Calculated properties

r2SCAN meta-GGA predicts that Ru3PtAl4 (Pmmm) has a platinum electric field gradient (V_zz) of 19.6 ×10²¹ V/m² and a (V_xx − V_yy)/V_zz at the Pt site of 0.30. r2SCAN meta-GGA gives RhPd4Pt4 (I4/mmm) a platinum electric field gradient (V_zz) of 1.35 ×10²¹ V/m² and a (V_xx − V_yy)/V_zz at the Pt site of 0.70. r2SCAN+rVV10 gives Hg2IrBr8 (C2/m, #12) a mercury electric field gradient (V_zz) of -2.80 ×10²¹ V/m², a (V_xx − V_yy)/V_zz at the Hg site of 0.75, an absolute value of eQV_zz/h at the mercury nucleus of 26.2 MHz, a highest Hg NQR frequency of 14.3 MHz, an iridium electric field gradient (V_zz) of -21.0 ×10²¹ V/m² and a (V_xx − V_yy)/V_zz at the Ir site of 0.02. r2SCAN meta-GGA predicts that Ca2Pd3AuIn2 (P3m1, #156) has a gold electric field gradient (V_zz) of -2.11 ×10²¹ V/m², a (V_xx − V_yy)/V_zz at the Au site of 0.00, an absolute value of eQV_zz/h at the gold nucleus of 27.9 MHz and a highest Au NQR frequency of 13.9 MHz.